silyl-transfer reaction CuCl + SiH<sub>4</sub> → Cu(SiH<sub>3</sub>) + HCl in the gas phase / ωB97X-D3(BJ) / distance between the newly bonded Cu and Si atoms in the first product: 2.25 angstrom / Mayer bond order of the new Cu-Si bond in the first product: 1.07 / first product's Hirshfeld charge on copper: 0.23 e / newly formed H–Cl bond distance in product 2: 1.28 angstrom / Mayer bond order (MBO) of the newly formed H–Cl bond in the second product: 0.99